First-principles data

HSE06 run on Mg4Sn3Ge3O16 (P3m1), neutral Mg vacancy (site 2 of 4), 26-atom cell (remark: doubtful: the k-mesh, or the interpolation on it, may be too coarse) finished: calculated occupied-unoccupied gap = 0.146 eV
r2SCAN run on VMnRuZn (F-43m) (remark: doubtful) finished: magnetic moment per atom = 0.5 Bohr magnetons per atom
TASK run on AuNi5Te8 (I-4m2), neutral Te vacancy (next to 1 Au and 3 Ni), 28-atom cell finished: near-Fermi-level density of states (DOS, window half-width ≈ 0.4 eV) = 0.557 states/eV per atom
PBEsol run on InCuGa2O4 (P-6m2) finished: polycrystalline shear modulus in the Voigt-Reuss-Hill approximation = 65.04 GPa, Young's modulus E in the Hill approximation = 170.6 GPa, elastic constant C11 = 242.3 GPa, elastic constant C12 = 92.44 GPa, elastic constant C13 = 73.76 GPa, elastic constant C33 = 420.8 GPa
HSE06 run on Nb5Cr4Fe (P4/mmm), (110) surface, 4.3 Å film (remark: doubtful: it includes the strain energy of another functional's geometry) finished: surface energy σ = 2.0 J/m^2
rev-vdW-DF2 run on ScSnSbTe4 (Cm) finished: mh* (harmonic average over directions) = 0.383 mₑ
PBEsol run on HfV2Ga4(101) surface (I4/mmm), film thickness 12.0 Å finished: workfunction = 4.7 eV
WC run on AuCu3 (I4/mmm), neutral vacancy on the Au sublattice, 32-atom supercell finished: near-Fermi-level density of states (DOS, window half-width ≈ 0.4 eV) = 0.311 states/eV per atom
PBEsol run on HfTiMoCu(110) surface (P4mm), film thickness 6.9 Å finished: surface energy σ = 2.2 J/m^2
PBEsol run on AgZnGaSe3 (Cm), (010) surface, 4.0 Å film finished: surface energy σ = 0.3 J/m^2
r2SCAN run on Ba2Fe2OSe2F2 (I4/mmm), (100) surface, 6.2 Å film finished: surface energy σ = 0.8 J/m^2
PET-OMat-S (machine-learned potential) run on Ti6FeCo3Zn2 (I4mm) finished: bulk modulus = 139 GPa
MS2 run on RuCuAl4 (P4/mmm), neutral Al on the Cu site, +0.75% biaxial strain in the (001) plane, 24-atom supercell finished: near-Fermi-level density of states (DOS, window half-width ≈ 0.4 eV) = 0.469 states/eV per atom
LDA run on ScRhCuAl (F-43m), (110) surface, 13.1 Å film finished: calculated band gap = 0.0 eV
SevenNet-0 (machine-learned potential) run on AuSb2F12 (P-1), neutral vacancy on the F sublattice (site 4 of 6), 30-atom simulation cell, with respect to the elemental phases (remark: doubtful: it includes the strain energy of another functional's geometry) finished: energy of formation = 2.2 eV
TM run on YSc2Hf3CN5 (Cm) (remark: doubtful: it includes the strain energy of another functional's geometry) finished: excess enthalpy over a mechanical mixture of C2/m YSc2Hf3N6 and C2/m YSc2Hf3C6 = -61.79 meV per atom
r2SCAN run on CaMg3Al8 (P3m1), Ga-on-Al substitution (site 4 of 4), site fraction 1/24 finished: near-Fermi-level density of states (DOS, window half-width ≈ 0.4 eV) = 0.407 states/eV per atom
rVV10 run on silicon monoselenide (SiSe) (Cmc21), two-dimensional crystal, 3 ML finished: EA = 4.2 eV
HISS run on BaMg4GeSi2 (P4/mmm) finished: near-Fermi-level density of states (DOS, window half-width ≈ 0.4 eV) = 0.104 states/eV per atom
r2SCAN+rVV10 run on W4Mo4SeSTe14 (P1) finished: mh* (harmonic average over directions) = 1.829 mₑ, excess enthalpy over a mechanical mixture of Cm W2Mo2SeTe7 and Cm W2Mo2STe7 = -0.517 meV per atom
r2SCAN+rVV10 run on TaSnSSe3 (Pm), two-dimensional crystal, 4 ML finished: near-Fermi-level density of states (DOS, window half-width ≈ 0.2 eV) = 0.388 states/eV per atom
r2SCAN run on MgSc4Al5(110) surface (P4/mmm), film thickness 6.7 Å finished: workfunction = 3.9 eV
TM run on Ti2Mo(001) surface (I4/mmm), film thickness 18.9 Å finished: workfunction = 3.6 eV
HSE06 run on hexagonal boron nitride, two-dimensional crystal, 2 ML finished: ionisation energy = 6.6 eV
r2SCAN run on V3N2 (R-3c), neutral vacancy on the N sublattice, 40-atom supercell finished: near-Fermi-level density of states (DOS, window half-width ≈ 0.4 eV) = 0.638 states/eV per atom
HSEsol run on TiNb7(100) surface (I4/mmm), film thickness 6.9 Å finished: near-Fermi-level density of states (DOS, window half-width ≈ 0.2 eV) = 0.982 states/eV per atom
PBEsol run on Y2Cu2Ga(100) surface (C2/c), film thickness 9.1 Å finished: near-Fermi-level density of states (DOS, window half-width ≈ 0.2 eV) = 0.887 states/eV per atom
r2SCAN run on Sr3BiO6 (R-3), Sn-on-Bi substitution (site 2 of 2), site fraction 1/4 finished: energy of substitution = -0.3 eV
HSE06 run on neptunium trichloride (NpCl3) (P63/m), (0001) slab, film thickness 8.4 Å finished: EA = 2.7 eV
r2SCAN run on indium bismuthide (InBi) (Pmmn), (010) slab, film thickness 8.5 Å finished: near-Fermi-level density of states (DOS, window half-width ≈ 0.2 eV) = 0.608 states/eV per atom
MACE-MPA-0 (machine-learned potential) run on Zr5Sn3S (P63/mcm), neutral vacancy on the Zr sublattice (8-fold site), 36-atom simulation cell, with respect to the elemental phases finished: energy of formation = 2.1 eV
r2SCAN run on YSb7 (Cm), middle pair finished: shortest Y–Y distance = 4.524 angstrom